Simulation summary

According to r²SCAN+rVV10 on r²SCAN geometries, cleavage through a sheet of interstitial O in the (111) plane of iridium (space group Fm-3m, cubic) (O areal density 3.91 nm⁻², i.e. 1 per 4 in-plane primitive cells, uncharged cell, interlayer spacing 2.22 Å at the cut) (remark: not checked against measurements) has a segregation energy per O atom from the bulk to the relaxed fracture surface (negative for an embrittler) of -4.14 eV, a relative change in relaxed cleavage energy compared with the pristine crystal of -44.0 % and an ideal work of separation to form two relaxed surfaces of 3.30 J/m^2.